{"formula": "SiH2I2 on an amorphous SiO2 surface with an Si-CH3 density of 4.1 nm⁻²", "case": "adsorbed as the whole molecule, 0.69 per square nanometre", "xc": "r²SCAN+rVV10", "remark": "not checked against measurements; one small patch, and a learned potential made the glass", "adsorption energy (negative if bound) [eV]": -0.52}